First-principles data

We ran HSE06 on Lu2BiO (P4/nmm, no. 129) and found that its calculated energy band gap is 0.00 eV.

When CsTlTe2 (I-4m2) is calculated with r2SCAN+rVV10, the calculated energy band gap is 0.32 eV.

We ran HSE06 on Tl3BO3 (P6_3/m, no. 176) and found that its calculated energy band gap is 2.11 eV.

When La2Ni6Cu11 (R-3m, no. 166) is calculated with r2SCAN, the calculated energy band gap is 0.00 eV.

We ran HSE06 on inverse spinel NiFe2O4 (Imma, no. 74) and found that its calculated energy band gap is 2.59 eV.

We ran r2SCAN on Gd8O5N4H2 (R-3m, no. 166) and found that its calculated energy band gap is 1.58 eV.

We ran PBE on Ho2ReOsB4 (Pmn21) (remark: 4f levels left out) and found that its calculated energy band gap is 0.00 eV.

When brannerite-type MgV2O6 is calculated with HSE06, the calculated energy band gap is 4.16 eV.

When KAuTe2 (C2/m, no. 12) is calculated with HSE06, the calculated energy band gap is 0.81 eV.

We ran r2SCAN on CeOsGe (P4/nmm, no. 129) and found that its calculated energy band gap is 0.00 eV.

When PaB2 (P6/mmm, no. 191) (spin polarisation off) is calculated with r2SCAN, the calculated energy band gap is 0.00 eV.

We ran r2SCAN+U on Na2CoRuO4 (P2/m, no. 10) and found that its calculated energy band gap is 0.47 eV.

When Ba2Zn(BO3)2 (R-3m, no. 166) is calculated with DD-r2SCANH with spin-orbit coupling, the calculated energy band gap is 7.26 eV.

We ran HSE06 on cotunnite-type ZrO2 (Pnma, no. 62) and found that its calculated energy band gap is 4.49 eV. Experimentally, ZrO2 (phase not stated) has a band gap of 5.8 eV.

We ran PBE0 on SrZrF6 (Fm-3m, no. 225) and found that its calculated energy band gap is 10.12 eV.

We ran HSE06 on MnCoB4 (Pmn2_1, no. 31) and found that its calculated energy band gap is 1.52 eV.

We ran PBE on GdMg8 (P-3m1, no. 164) and found that its calculated energy band gap is 0.00 eV.

When NaSrRe3O12 (P6_3/m, no. 176) is calculated with HSE06, the calculated energy band gap is 6.00 eV.

We ran HSE06+D3 on Hg3Te2I2 (I213) and found that its calculated energy band gap is 2.37 eV. When Hg3Te2I2 (monoclinic, C2/c) is measured, the band gap is 2.1 eV.

We ran HSE06 on AgI (F-43m, no. 216) and found that its calculated energy band gap is 2.51 eV. Measurements on it find a band gap of 2.8 eV (zincblende).

We ran HSE06 with spin-orbit coupling on Ba3Hf2O7 (I4/mmm, no. 139) and found that its calculated energy band gap is 5.17 eV.

We ran r2SCAN+rVV10 on MnNi6Ge (P4/mmm, no. 123) and found that its calculated energy band gap is 0.00 eV.

When Fe3PtB (Pm-3m, no. 221) is calculated with r2SCAN, the calculated energy band gap is 0.00 eV.

When Sr2Ni3O6 (R-3c, no. 167) is calculated with r2SCAN+U, the calculated energy band gap is 1.27 eV.